Computed values

crystal & space group & functional & result \\
\hline
C34H26F2N10O4Pd & P-1 & r2SCAN+rVV10 & hole mass (at 9° from [110]) 1.9 m_e; hole mass (at 20° from [1−10]) 4.5 m_e; hole mass (at 15° from the normal to the ab plane) 12 m_e \\
MnVF5·2H2O & Imma & r2SCAN+U & quadrupole coupling size (V) 11.8 MHz; highest NQR line (V) 2.54 MHz; field gradient Vzz (O) -15.9 ×10²¹ V/m²; field gradient's asymmetry (O) 0.61; quadrupole coupling size (O) 9.86 MHz; highest NQR line (O) 2.78 MHz \\
S2O6I2F2 & P212121 & r2SCAN + spin-orbit coupling & r2SCAN gap with the coupling 2.18 eV \\
CaAuGa & Pnma & r²SCAN & states at the Fermi level 0.41 per eV per atom \\
intermetallic Y3CuZn2 & Cmmm & r²SCAN & absorption of a small sphere in water (400 to 700 nm) 19 μm²/μm³; absorption of a small sphere in water (700 to 1350 nm) 8.3 μm²/μm³ \\
Ba2ScPuS6 & P21/c & r2SCAN+rVV10 & electron density of states mass 9.5 m_e; effective density of conduction states at 300 K 7.3e+20 per cm³; distance to the next conduction band of its spin 0.00 eV; hole mass 3.4 m_e; hole density of states mass 5.9 m_e; effective density of valence states at 300 K 3.6e+20 per cm³ \\
K2PrErS4 (potassium praseodymium erbium sulfide) & P2/m & r2SCAN+rVV10 shifted to the HSE06 gap & refractive index at long wavelengths 2.17; electronic permittivity 4.70; refractive index at 589 nm 2.27; birefringence at long wavelengths 0.117; birefringence at 589 nm 0.149; Abbe number 14 \\
Sc3PdAl3Si2 (scandium palladium aluminum silicide) & P-62m & r²SCAN & mean Bader charge (Sc) 1.50 e; mean Bader charge (Pd) -3.37 e; mean Bader charge (Al) 1.35 e; mean Bader charge (Si) -2.59 e \\